First-principles data

GeO$_2$ (amorphous), reaction Ge-O + H2O → Ge-OH + H-O of one molecule with one Ge-O bond, at a typical Ge–O–Ge linkage of 122°, breaking bond 1.75 Å, target Ge bonded to 4 O, leaving O to 2 Ge by r2SCAN+rVV10 (remark: a learned potential made the glass; the attacked bond doesn't fully break) -> ZPE of the transition state minus that of the free gas and the empty glass 0.00 eV, ZPVE contribution to the reaction energy ΔE$_r$ (w.r.t. the gas-phase reactant and guest-free glass) 0.11 eV
amorphous InGaZnO4 with 6.9 OH per nm², reaction O-H* + Ru(EtCp)2 → O-Ru(EtCp)* + EtCpH (Ru(EtCp)2 = bis(ethylcyclopentadienyl)ruthenium), 1.16 nm² cell by r2SCAN+rVV10 (remark: one patch of a glass that a learned potential made; the slab has a lower form) -> ΔZPE‡ relative to the separated reactants -0.02 eV
amorphous SiBCN with 8 at.% H (Si$_{28}$B$_{24}$N$_{54}$C$_8$H$_{10}$ model), reaction Si-C + NH3 → Si-NH2 + H-C of one molecule with one Si-C bond, attack on Si bonded to 3 N and 1 C, cleaving one typical 1.88 Å bond to C that carries 1 B and 3 Si, at 77°, 99° and 115° to that bond by r2SCAN+rVV10 (remark: the glass is a bond-switching model; other bonds change too; this glass's gap and easiest reactions may be those of defects; the highest of 2 saddles; the H passes by way of another atom; a higher saddle may lie on the way; the search may have missed a lower form; counted from a lower form of the glass) -> ZPE of the transition state minus that of the free gas and the empty glass 0.01 eV
hydrogenated amorphous silicon carbide (SiC:H) with 42% H (modelled as Si40C44H60), reaction Si-CH3 + H2 → Si-H + CH4 of one molecule with one Si-CH3 bond, at one 1.88 Å bond picked for a low transition state and for a low product, with the attacked Si bonded to 2 C and 2 Si, and the leaving C to 3 H and 1 Si at angles of 108°, 109° and 114° to the bond by r2SCAN+rVV10 (remark: the glass is a bond-switching model; other bonds change too) -> ZPE of the transition state minus that of the free gas and the empty glass 0.08 eV
bare Cu2O(111), ligand transfer O* + NbF5 → O-NbF4* + F*, which hands F to a top Cu atom (originally bonded to 1 O), 1.24 nm² cell by r2SCAN+rVV10 -> ΔZPE of the transition state relative to the separated reactants -0.01 eV, ΔE$_{ZPE}$ for the reaction, from isolated reactants to product -0.02 eV
non-crystalline SiCN hydrogenated to 39 at.% H (cell formula Si$_{36}$N$_{22}$C$_{28}$H$_{54}$), reaction Si-N + CH3OH → Si-OCH3 + H-N of one molecule with one Si-N bond, one representative bond, length 1.72 Å, reacting Si center with 2 N and 2 C neighbors, departing N with 3 Si at 113° and 121° relative to the bond by r2SCAN+rVV10 (remark: the glass is a bond-switching model; the attacked bond doesn't fully break) -> ZPE of the transition state minus that of the free gas and the empty glass -0.05 eV, ZPVE contribution to the reaction energy ΔE$_r$ (w.r.t. the gas-phase reactant and guest-free glass) 0.06 eV
OH-terminated α-cristobalite SiO$_2$(101), 4.9 single SiOH/nm², reaction O-GaMe2* + O3 → O-GaMe(CH2-OOOH)* (oxidant's insertion; following O-H* + GaMe3 → O-GaMe2* + CH4; the grafted Ga is bonded to one O and one OH of the surface), 1.63 nm² surface cell by r2SCAN+rVV10 -> ZPE(TS) − ZPE(separated reactants) -0.13 eV, change in zero-point energy from the separated reactants to the product 0.15 eV
Si$_2$N$_2$O (amorphous), reaction Si-N + H2O → Si-OH + H-N of one molecule with one Si-N bond, one scissile bond (1.87 Å) chosen for a low-lying product state, attacked Si centre bound to 1 O and 3 N, leaving-group N bound to 3 Si at 89° and 153° to the scissile bond by r2SCAN+rVV10 (remark: a learned potential made the glass; the highest of 2 saddles; a higher saddle may lie on the way) -> ZPE of the transition state minus that of the free gas and the empty glass 0.04 eV